Calculated properties

Crystal; Case; Theory; Remark; Result
reaction HiPr-amd* → iPr-amd* + H* on Cu(111); HiPr-amd: N,N'-diisopropylacetamidine, iPr-amd: N,N'-diisopropylacetamidinate; optB88-vdW//rev-vdW-DF2; not checked against measurements; reaction energy with each species adsorbed separately 0.23 eV
the reaction CHCHCHCC* → CHCHCH* + C2* on Al-terminated θ-CuAl2(001); -; rev-vdW-DF2; not checked against measurements; reaction energy with each species adsorbed separately 0.32 eV
reaction IrCp(CO)2* → IrCp(CO)* + CO* on Si-terminated IrSi(011) (axes b < a < c); -; RPBE//rev-vdW-DF2; this method puts whole depositions too far uphill; reaction energy with each species adsorbed separately -0.27 eV
loss of one H atom from adsorbed CH₃N(C)CH₂CN(CH₂)CH₃ to the Ni(111) surface, leaving CH₃N(C)CH₂CN(CH)CH₃* and H*; -; r2SCAN+rVV10//rev-vdW-DF2; not checked against measurements; reaction energy with each species adsorbed separately -0.05 eV
(CH₃)₂NNH₂(a) → N(CH₃)₂(a) + NH₂(a), HfN(100), Hf/N termination; -; rev-vdW-DF2; "not checked against measurements; the program warned about an electronic state"; reaction energy with each species adsorbed separately -2.49 eV
clean ruthenium (0001) surface; "reaction HfCp(OMe)3 → C8H13HfO3* + H* (by C-H scission; HfCp(OMe)3 = (cyclopentadienyl)trimethoxohafnium), 1.01 nm² cell"; rev-vdW-DF2//r2SCAN+rVV10; not checked against measurements; reaction energy to the adsorbed products, relative to the separated reactants -2.43 eV
the reaction CH3C(CH2)NC(CH3)NC(CH2)CH3* → CH3C(CH2)NC(CH3)NC(CH2)CH2* + H* on Ni-terminated δ-Ni2Si(100) (axes b < a < c); -; optB88-vdW//rev-vdW-DF2; not checked against measurements; reaction energy with each species adsorbed separately 0.36 eV
Cu2O(100) with 5.6 bridging OH per nm² (a model of copper's native oxide); reaction O-H* + Hf(NEtMe)4 → O-Hf(NEtMe)3* + HNEtMe (Hf(NEtMe)4 = tetrakis(ethylmethylamido)hafnium), 1.43 nm² cell; r2SCAN+rVV10; not checked against measurements; "reaction energy to the adsorbed products, relative to the separated reactants -2.50 eV; energy of the separated products relative to the separated reactants -1.85 eV; byproduct desorption energy, E_des 0.65 eV"
conversion of adsorbed TiBr₄ and adsorbed SiCl₃ into adsorbed TiBr₃ and adsorbed SiBrCl₃ on Si-terminated C54-TiSi₂(111); -; r2SCAN+rVV10//rev-vdW-DF2; this method puts whole depositions too far uphill; reaction energy with each species adsorbed separately 0.61 eV
CC(O)O(a) → CO₂(a) + C(a) on the iridium (211) surface; -; optB88-vdW//rev-vdW-DF2; not checked against measurements; reaction energy with each species adsorbed separately -0.07 eV
reaction Ti(CH3CH(CH2)CH3)I3* → Ti(CH3C(CH2)CH3)I3* + H* on Al-terminated γ-TiAl(110); -; rev-vdW-DF2; this method puts whole depositions too far uphill; reaction energy with each species adsorbed separately 0.16 eV
amorphous HfO₂ surface with 6.7 OH groups per nm² following the reaction MoOCl₄ → MoOCl₃* + Cl*; reaction MoOCl3* + H2 → MoHOCl2* + HCl, 1.19 nm² cell; HSE06-D3(BJ)//r2SCAN+rVV10; "not checked against measurements; one patch of a glass that a learned potential made; other bonds change too; the precursor's own reaction is doubtful; the reference surface relaxed to a lower form"; "reaction energy to the adsorbed products, relative to the separated reactants 0.48 eV; energy of the separated products relative to the separated reactants 0.81 eV; byproduct desorption energy, E_des 0.32 eV"